When monoclinic ordered Sn0.2Ge0.7Si0.1 (space group Cm, No. 8) is calculated with GFN1-xTB (tight binding), the volume per atom is 25.4 Å^3/atom. When tetragonal CuRh (space group P4mm, No. 99) is calculated with BLYP, the volume per atom is 14.0 Å^3/atom. When Mg6La4LiAg (space group Fmm2) is calculated with r²SCAN, the volume per atom is 27.4 Å^3/atom. We ran HISS on rhombohedral Ag3Pd2 (space group R-3m, No. 166) and found that its volume per atom is 16.5 Å^3/atom.